DFT results

bare, unpassivated (0001) surface of the α polymorph of Al2O3, Cl atom (bonded to Al of the surface) of intact adsorbed SnCl4, θ = 0.73 nm⁻² / r²SCAN+rVV10 (remark: partly dissociated, with a bond stretched by over 18%; at best metastable, as a reacted form is lower) / bond length Cl-Al (to the surface): 2.20 Å / height above the adsorbate-free surface's top heavy atom: 2.5 Å